Calculations on Eu2BN2Cl (space group R-3m) with r2SCAN yield an electrons per atom (filled shells, N 2p) of 4.1, a band centre from the Fermi level (filled shells, N 2p) of -4.88 eV, an electrons per atom (filled shells, Cl 3p) of 5.4 and a band centre from the Fermi level (filled shells, Cl 3p) of -6.81 eV.
Calculations on YScSn (space group I4/mmm) with r2SCAN yield a bulk modulus of 68 GPa.
Calculations on Nb2FeB2 (space group Immm) with r2SCAN yield a plasma frequency of 4.17 eV, a rms Fermi velocity of 4.77 ×10⁵ m/s, a resistivity times mean free path of 14.1 ×10⁻¹⁶ Ω m², a lowest plasma frequency of 4.01 eV, a highest plasma frequency of 4.42 eV and a resistivity times mean free path along best axis of 12.6 ×10⁻¹⁶ Ω m².
With r2SCAN, we obtain for La6RuGe2 (space group P-62m) a quadrupole coupling size (Ge) of 3.07 MHz and a highest NQR line (Ge) of 0.511 MHz.
With r2SCAN+U, we obtain for RaSrMnAmO6 (space group F-43m) a nearest neighbours (Mn–O) of 1.93 Å, a nearest neighbours (Am–O) of 2.19 Å, a nearest neighbours (Ra–O) of 2.92 Å and a nearest neighbours (Sr–O) of 2.92 Å.
With r2SCAN, we obtain for Y3Pd2Ag (space group P4/mmm) an electrons per atom (filled shells, Y 4d) of 2.0, a band centre from the Fermi level (filled shells, Y 4d) of -2.22 eV, an electrons per atom (filled shells, Pd 4d) of 9.3, a band centre from the Fermi level (filled shells, Pd 4d) of -3.41 eV, an electrons per atom (filled shells, Ag 4d) of 9.7 and a band centre from the Fermi level (filled shells, Ag 4d) of -5.35 eV.
Calculations on ScFeCo2 (space group R-3m) with r2SCAN yield a volume of 14 Å³ per atom.
Calculations on CaZn2Ge2 (space group P4/nmm) with r2SCAN yield a reflectance (450 nm) of 57 %, a reflectance (550 nm) of 49 %, a reflectance (633 nm) of 47 % and a reflectance (650 nm) of 47 %.
Calculations on SrCaZnSbP (space group Cmc21) with r2SCAN+rVV10 yield a shear modulus of 30.5 GPa, a Young's modulus of 74.7 GPa, a Poisson ratio of 0.22, a density of 4.24 g/cm³, a hydrostatic bulk modulus of 43.7 GPa and a universal anisotropy index of 0.24.
With r2SCAN, we obtain for Sc6PdSn2 (space group P-62m) a unscreened plasma energy of free electrons of 2.95 eV, a least unscreened plasma energy over polarisations of 1.35 eV, a lowest plasmon of 13.79 eV, a sunlight absorbed by an opaque piece of 49 %, a daylight through a 10 nm film of 34 % and a width of hyperbolic range of 0.00 eV.
Calculations on Pd3PtCu2 (space group Cmmm) with r2SCAN yield a reflectance (450 nm) of 61 %, a reflectance (550 nm) of 69 %, a reflectance (633 nm) of 72 % and a reflectance (650 nm) of 72 %.
With r2SCAN+rVV10, we obtain for Rb2Ac2ZrS6 (space group C2/m) a mean Bader charge (Rb) of 0.82 e, a mean Bader charge (Ac) of 2.06 e, a mean Bader charge (Zr) of 2.24 e and a mean Bader charge (S) of -1.33 e.